Calculated properties

Crystal & Case & Method & Remark & Result \\
\hline
monoclinic HfO₂(001) after amination to coverages of 3.8 nm⁻² bridging NH₂ and 3.8 nm⁻² bridging OH & reaction Ru(EtCp)2 → Ru(EtCp)* + EtCp* (Ru(EtCp)2 = bis(ethylcyclopentadienyl)ruthenium), in-plane cell area 1.06 nm² & r²SCAN+rVV10 & not checked against measurements; the slab has a lower form & reaction energy (from the separated reactants to the adsorbed products, with the surface annealed) 1.92 eV \\
TiN(100) (clean surface) & reaction Ru(EtCp)2 → C14H17Ru* + H* (by C-H scission, on the surface's metal atoms; Ru(EtCp)2 = bis(ethylcyclopentadienyl)ruthenium) at a full inhibitor layer of pentanenitrile (bound by BuCN → C5H8N* + ½ H2; 2.8 per nm²), less one molecule per cell,, in-plane cell area 1.78 nm² & optB88-vdW//r²SCAN+rVV10 & not checked against measurements; its electronic state is in doubt; other bonds change too & reaction energy (from the separated reactants to the adsorbed products) -0.04 eV \\